AuCd-type PtMo by PBEsol -> average band velocity magnitude at E_F 3.758 10⁵ m/s, unscreened plasma energy averaged over polarisation directions 5.120 eV, directionally averaged resistivity–mean free path product 9.052 10⁻¹⁶ Ω m²
intermetallic AgCu in Pm-3m by HSE12s (remark: doubtful) -> average band velocity magnitude at E_F 14.72 10⁵ m/s
intermetallic ZrPd in P4/nmm, on the lattice of TaPd by r2SCAN+SOC (remark: doubtful) -> average band velocity magnitude at E_F 3.638 10⁵ m/s
indium monobismuthide (InBi) in P4/nmm, +2.25% shear strain between [100] and [001] by WC -> average band velocity magnitude at E_F 6.465 10⁵ m/s
intermetallic TaPt in Pmma by LDA -> average band velocity magnitude at E_F 3.932 10⁵ m/s
LaScS2 (lanthanum scandium sulfide) in R3m by rSCAN (remark: doubtful) -> average band velocity magnitude at E_F 3.514 10⁵ m/s
CaZrIr2 in P4/mmm, -3% biaxial strain in the (001) plane by r2SCAN+SOC (remark: doubtful) -> average band velocity magnitude at E_F 7.014 10⁵ m/s
intermetallic Zr2TiAu in P4/mmm, +0.8% biaxial strain in the (100) plane by MS2 (remark: doubtful) -> average band velocity magnitude at E_F 2.448 10⁵ m/s